First-principles data

Calculations on AlCu (P6̄m2, hexagonal) with LDA yield a density of states within about 0.2 eV of the Fermi energy of 0.237 states/eV per atom.
With AM05, we obtain for HfTaC₂ (P4/mmm, tetragonal) a density of states within about 0.4 eV of the Fermi energy of 0.244 states/eV per atom.
Calculations on an As(Se) center (site 1 of 5) in Hf₃SSe₅ (P3m1, trigonal) (1 in 20) with r2SCAN+D3(BJ) yield a lattice parameter a of 3.733 Å, a c-axis lattice parameter of 18.32 Å, a doped-site bond distance d_avg, averaged over the 3 nearest neighbours of 2.639 Å and a change in average atomic volume of -0.870 %.
With HSE06@PBE, we obtain for zinc-blende CdSe (110) (F4̄3m, cubic) (11.0 Å film) a conduction band minimum below the vacuum level of 4.33 eV. When CdSe (wurtzite, P63mc) is measured, the electron affinity is 4.95 eV (300 K).
Calculations on BiSb₃Se₂Te₄ (Cm, monoclinic) with PET-OMat-S+D3(BJ) (machine-learned potential) yield a B_0 of 27 GPa.
With PBEsol, we obtain for HfSiC₂ (112̄0) (R3m, rhombohedral) (6.6 Å film) a conduction band minimum below the vacuum level of 3.04 eV.
Calculations on a thin film exposing the (112̄0) face of CdZnS₂ (about 8 Å thick (on the ordered crystal's own axes), with Te for the outermost S) with PBE yield a conduction band minimum below the vacuum level of 3.60 eV.
With PBEsol, we obtain for GeSb₂Se₄ (112̄0) (R3̄m, rhombohedral) (7.7 Å film) a valence band maximum below the vacuum level of 4.78 eV.
Calculations on MoPI (P6₃mc, hexagonal) with LDA (remark: doubtful: it includes the strain energy of another functional's geometry) yield a formation energy per atom of -0.22 eV atom⁻¹.
Calculations on ScInN₂ (112̄0) (P3m1, trigonal) (7.1 Å film) with optB88-vdW (remark: doubtful: it includes the strain energy of another functional's geometry) yield a surface energy per unit area of 1.67 J/m².
Calculations on FeB-type YNi (001) (5.4 Å film) with PBEsol yield a WF of 3.04 eV.
Calculations on an In(Si) center (site 1 of 7) in SnSi₇ (P3m1, trigonal) (1 in 28) with WC (remark: doubtful: it includes the strain energy of another functional's geometry) yield a substitution energy E_sub of 0.92 eV.